Computed values

When ordered Mg0.25Hg0.25Zn0.5Te [Cm, #8] is calculated with BEEF-vdW, the mean electron mass is 0.06 electron masses.
When YbNi4Cd [F-43m] is calculated with HSE06, the volume is 14.2 Å³ per atom.
When LaIrZn [P-6m2, #187] is calculated with PET-MAD-S 1.6 (machine-learned potential), the lowest optical phonon at the zone centre (negative if imaginary) is 54.88 cm⁻¹.
We ran PBEsol on BeCdSi2As4 [I-4, #82] (under uniaxial strain of -2.25% in the [001] direction) and found that its lowest optical phonon at the zone centre (negative if imaginary) is 69.35 cm⁻¹.
We ran r2SCAN on Sr3Fe2O5 [Immm, #71] (at 4 GPa) and found that its calculated band gap is 0.00 eV.
We ran HISS+SOC on ordered Cs0.5K0.5AuF4 [Imm2, #44] (remark: without LO-TO splitting) and found that its top optical phonon is 629 cm⁻¹.
When BaO2 [Cmcm] (-2.4% uniaxial strain along [010]) is calculated with PBEsol (remark: doubtful), the lattice constant a is 6.077 Å, the lattice constant b is 7.534 Å and the mean transverse strain is 0.665 %.
When Sc2TiGeO7 [Cm, #8] is calculated with r2SCAN, the elastic Debye temperature is 547.1 K.
We ran HSE06 on BaCu2O2 [I41/amd, #141] and found that its energy of formation is -1.42 eV per atom.
We ran evGW0@r²SCAN on iron disilicide [P42/mnm, #136] (lattice parameters set to FeGe2 values) and found that its calculated smallest direct gap is 1.001 eV. In experiments on unstrained FeSi2 (β, Cmce), the smallest direct gap is 0.85 eV.
We ran OFR2 on CrB-type zirconium monosilicide (biaxially strained by +3% in the (010) plane, cell otherwise fixed) (remark: doubtful) and found that its mean Fermi velocity is 3.993 10⁵ m/s.
We ran EV93 on Zn6S2Te3Se [Cm, #8] and found that its hole mass (harmonic mean over directions) is 0.300 m_e.